Formula & Symmetry & Case & Method & Result \\
\hline
Co$_{5}$Ge & Cmmm & neutral V$_\text{Co}$ defect (site 1 of 3), 36-atom cell, Co-rich growth conditions & PBEsol & E$_{form}$ 0.9 eV \\
Ta2Nb4Si5 & C2/c & W substituting for Ta, 1 in 8 & HSE06 & electronic DOS in a window of about ±0.4 eV centered on the Fermi energy 0.405 states/eV per atom \\
Zr$_{2}$Au$_{2}$AlGa & P$\bar{4}$m2 & - & MACE-MPA-0 (machine-learned potential) & θ$_{D}$ from elastic constants 256.6 K \\
CaYPd$_{6}$ & P$\bar{6}$m2 & neutral H$_\text{i}$ defect, 24-atom supercell & PBEsol & electronic DOS in a window of about ±0.4 eV centered on the Fermi energy 0.703 states/eV per atom \\
Hg$_{5}$Zn$_{2}$Se$_{7}$ & P1 & Sb$_\text{Se}$ defect (site 2 of 4), 1 in every 14 substituted & mBEEF & theoretical HOMO-LUMO energy gap ΔE$_{HL}$ 0.000 eV \\
CoAgAl$_{2}$ (1 0 0) surface & I$\bar{4}$m2 & 5.5 Å thick layer & r2SCAN+rVV10 & electronic DOS in a window of about ±0.2 eV centered on the Fermi energy 0.645 states/eV per atom \\
Zr$_{2}$TaGe$_{6}$ & C222 & - & r²SCAN & mean bond length at the Ta site for 10-fold coordination 2.849 Å \\
zircon-type HfSiO$_{4}$ & - & Rh$_\text{Hf}$ defect, 1 in every 8 substituted & r2SCAN+D3(BJ) & net μ$_{spin}$ per cell 1 μB; largest atomic spin magnetic moment 0.552 μB \\
La2Hf2O5Se2 & I4/mmm & (101) surface, 4.0 Å film & PBEsol & surface energy 0.8 J m-2 \\
SrLaCuSe$_{3}$ (0 1 0) surface & P2$_{1}$/m & 6.2 Å thick layer & SG4 & VBM depth below vacuum 4.2 eV \\
IrNi$_{3}$ (1 1 0) surface & P4/mmm & 9.2 Å thick layer & PBEsol & electron work function 5.3 eV \\
Pt2PdSn6 & P-3m1 & (10-10) surface, 15.7 Å film & HSE06 & electronic DOS in a window of about ±0.2 eV centered on the Fermi energy 0.354 states/eV per atom \\